According to DFT (r2SCAN), a (111)-oriented surface of TaRu$_2$ (Pnma) has a WF of 4.0 eV.
According to DFT (r2SCAN), a (0001)-oriented surface of Pr$_3$Rh$_7$Pd$_2$ (R$\bar{3}$m) has a WF of 2.6 eV.
At the DFT (r2SCAN) level, a (112)-oriented surface of Pd$_5$Al$_6$ (Immm) shows a WF of 4.5 eV.
According to DFT (r2SCAN), the (11-23) surface of La2Pd3Si (R-3m) has a WF of 3.0 eV.
According to DFT (r2SCAN), a (11$\bar{2}$0)-oriented surface of Hf$_5$Sn$_3$C (P6$_3$/mcm) has a WF of 4.5 eV.
According to DFT (r2SCAN), a (211)-oriented surface of Nb$_{13}$In$_3$ (Fm$\bar{3}$) has a WF of 4.0 eV.
According to DFT (PBEsol), a (20$\bar{1}$)-oriented surface of Bi$_5$Cu$_4$S$_{10}$ (C2/m) has a WF of 5.1 eV.
At the DFT (r2SCAN) level, a (010)-oriented surface of Sm$_3$Ga$_2$Sn$_3$ (Cmcm) shows a WF of 4.2 eV.